{"compound": "freestanding (001)-oriented HfO₂ thin film 6 cation layers thick, cut from the ferroelectric orthorhombic Pca2_1 phase", "system": "polar axis along c, uptake of 4 H₂O per face per 26 Å² cell, face polarity as cut", "method": "r2SCAN+rVV10", "remark": "not checked against measurements; the film left that phase as it relaxed, and what it became depends on the search", "average Bader charge on the cations of cation plane 1, counting from the surface with positive polarization charge [e]": 2.68, "average Bader charge on the cations of cation plane 2, counting from the surface with positive polarization charge [e]": 2.65, "average Bader charge on the cations of cation plane 3, counting from the surface with positive polarization charge [e]": 2.65, "average Bader charge on the cations of cation plane 4, counting from the surface with positive polarization charge [e]": 2.65, "average Bader charge on the cations of cation plane 5, counting from the surface with positive polarization charge [e]": 2.65, "average Bader charge on the cations of cation plane 6, counting from the surface with positive polarization charge [e]": 2.68}
{"compound": "freestanding (010)-oriented Hf₀.₅Zr₀.₅O₂ thin film 5 cation layers thick, cut from the ferroelectric orthorhombic Pca2_1 phase", "system": "polar c axis, layer-by-layer Hf/Zr ordering, no adsorbates", "method": "r2SCAN+rVV10", "remark": "not checked against measurements", "average cation Bader charge in cation layer 1 (counted from the surface with the higher vacuum level) [e]": 2.58, "average cation Bader charge in cation layer 2 (counted from the surface with the higher vacuum level) [e]": 2.65, "average cation Bader charge in cation layer 3 (counted from the surface with the higher vacuum level) [e]": 2.67, "average cation Bader charge in cation layer 4 (counted from the surface with the higher vacuum level) [e]": 2.66, "average cation Bader charge in cation layer 5 (counted from the surface with the higher vacuum level) [e]": 2.58}
{"compound": "free-standing (112) slab of tetragonal (P42/nmc) ZrO₂ with 8 cation layers", "system": "indexed with a = 3.6 Å, b = 3.6 Å, c = 5.2 Å, clean slab biaxially strained by -1.5%", "method": "r2SCAN+rVV10", "remark": "not checked against measurements", "average Bader charge on the cations of cation plane 1, counting inwards from the surface (mean of the two sides) [e]": 2.61, "average Bader charge on the cations of cation plane 2, counting inwards from the surface (mean of the two sides) [e]": 2.65, "average Bader charge on the cations of cation plane 3, counting inwards from the surface (mean of the two sides) [e]": 2.69, "average Bader charge on the cations of cation plane 4, counting inwards from the surface (mean of the two sides) [e]": 2.68}
{"compound": "7-cation-layer rutile (P42/mnm) TiO₂(001) slab in vacuum", "system": "bare surfaces", "method": "r2SCAN+rVV10", "remark": "not checked against measurements", "average Bader charge on the cations of cation plane 1, counting inwards from the surface (mean of the two sides) [e]": 2.22, "average Bader charge on the cations of cation plane 2, counting inwards from the surface (mean of the two sides) [e]": 2.34, "average Bader charge on the cations of cation plane 3, counting inwards from the surface (mean of the two sides) [e]": 2.32, "average Bader charge on the cations of cation plane 4, counting inwards from the surface (mean of the two sides) [e]": 2.34}
{"compound": "freestanding GaN thin film with (10-10) orientation and 6 cation layers derived from the wurtzite structure (P63mc)", "system": "biaxially strained by -2%, no adsorbates", "method": "r2SCAN+rVV10", "remark": "not checked against measurements", "average Bader charge on the cations of cation plane 1, counting inwards from the surface (mean of the two sides) [e]": 1.57, "average Bader charge on the cations of cation plane 2, counting inwards from the surface (mean of the two sides) [e]": 1.62, "average Bader charge on the cations of cation plane 3, counting inwards from the surface (mean of the two sides) [e]": 1.63}
{"compound": "unsupported (100) nanosheet of 8 cation layers taken from cubic rock-salt MgO (Fm-3m)", "system": "bare slab, in-plane cell relaxed, areas from the unrelaxed cell", "method": "r2SCAN+rVV10", "remark": "not checked against measurements", "average Bader charge on the cations of cation plane 1, counting inwards from the surface (mean of the two sides) [e]": 1.68, "average Bader charge on the cations of cation plane 2, counting inwards from the surface (mean of the two sides) [e]": 1.66, "average Bader charge on the cations of cation plane 3, counting inwards from the surface (mean of the two sides) [e]": 1.67, "average Bader charge on the cations of cation plane 4, counting inwards from the surface (mean of the two sides) [e]": 1.67}